| Crystal | Symmetry | Functional | E_form [eV per atom] |
|---|---|---|---|
| W5MnIr6 | #71 | r2SCAN meta-GGA | -0.28 |